According to PBE0@PBE, monoclinic S2 Se1 Sn4 Te1 (Pm) (+1% biaxial strain in (100), no Poisson relaxation) has a calculated band gap of 1.5 eV.

According to DFT-r2SCAN, tetragonal B1 Cd3 N3 (P4/mmm) (under uniaxial strain of -1% in the [100] direction) has a calculated band gap of 0.0 eV.